DFT results

According to r2SCAN (Freysoldt), O_3c vacancy with one Mg neighbor in HfO₂ under Δμ(O) = −2 eV has an adiabatic detrapping energy of the first captured electron of 1.05 eV, a photoionization energy of the first trapped electron of 2.09 eV, a U value of the defect of 0.739 eV and a binding energy of 1.77 eV.